Simulation summary

With r2SCAN, we obtain for the (332) surface of Hf3TiSi4O16 (P-4m2, No. 115) a surface energy γ of 2.18 J/m2.
With r2SCAN, we obtain for Li3Ag2AuGa4Al2O12 (C2/m) an average volume per atom of 10.1 Å³/atom.
With r2SCAN, we obtain for Pd2GaSn3 (R3m, No. 160) an average volume per atom of 21.3 Å³/atom.
With HSE06, we obtain for β-ZnC2O4 a calculated min. direct gap of 5.18 eV.
With r2SCAN+rVV10, we obtain for W2Te2SeS (P-1, No. 2) a magnetization M of 0.00 μB per atom.
Calculations on Al4Si33C36 (P3m1, No. 156) with r2SCAN yield an average volume per atom of 10.4 Å³/atom.
Calculations on Ta14AuS2 (R-3, No. 148) with r2SCAN yield a calculated band gap of 0.00 eV.
Calculations on Cs4TaIn5P8 (I222, No. 23) with r2SCAN+rVV10 yield a magnetization M of 0.00 μB per atom.
Calculations on KYZnTe3 (Cmcm) with r2SCAN+rVV10 yield a heat of formation of -1.27 eV/atom.
Calculations on Mg3Mn2Te5 (Imm2) with r2SCAN yield a calculated density of 4.14 g/cc, an E_hull (compound itself excluded from the hull) of 14 meV/atom and an energy of cohesion of 3.16 eV/atom.
With r2SCAN+U+rVV10, we obtain for TiVO4 (C2/m) (remark: the magnetic order is undecided) a maximum local magnetic moment of 0.79 μ_B, a μ_0M_s of 0.17 T and an energy of the lowest non-ferromagnetic order relative to the ferromagnetic state of 0.0 meV per magnetic atom.
Calculations on TiNi2Cd3 (Fd-3m, No. 227) with r2SCAN yield an average volume per atom of 16.0 Å³/atom.